Computed values

With DFT-r2SCAN, we obtain for Ti6Ni2N [C2/m] a C11 of 242 GPa, a C12 of 103 GPa, a C13 of 123 GPa, a C22 of 269 GPa, a C23 of 112 GPa and a C33 of 228 GPa.

With DFT-r2SCAN, we obtain for trigonal Sr2NiSn6 [P-3m1] a C11 of 64.7 GPa, a C12 of 22.9 GPa, a C13 of 29.8 GPa, a C33 of 91.4 GPa, a C44 of 20.8 GPa and a C14 of -2.4 GPa.

With r2SCAN+rVV10, we obtain for triclinic C24H20Cd2Cl2N12O2 [P-1] a C44 of 8.1 GPa, a C55 of 6.2 GPa, a C66 of 9.2 GPa, a C14 of -3.4 GPa, a C15 of -5.8 GPa and a C16 of 3.8 GPa.

With r2SCAN+rVV10, we obtain for gamma-Sr2GeSe4 a C44 of 18.9 GPa, a C55 of 16.7 GPa and a C66 of 17.6 GPa.

Calculations on triclinic Zr6ZnN [P-1] with DFT-r2SCAN yield a C24 of 23.2 GPa, a C25 of -1.7 GPa, a C26 of 0.3 GPa, a C34 of 5.9 GPa, a C35 of -9.7 GPa and a C36 of 7.4 GPa.

Calculations on CaYPd [C2/m] with DFT-r2SCAN yield a C46 of 7.6 GPa.

Calculations on ScHf2Ru3 [P4/mmm] with DFT-r2SCAN yield a C11 of 373 GPa, a C12 of 106 GPa, a C13 of 98.0 GPa, a C33 of 360 GPa, a C44 of 75.8 GPa and a C66 of 77.9 GPa.

With DFT-r2SCAN, we obtain for orthorhombic Ti4IrN2 [Cmcm] a C11 of 446 GPa, a C12 of 154 GPa, a C13 of 125 GPa, a C22 of 395 GPa, a C23 of 160 GPa and a C33 of 378 GPa.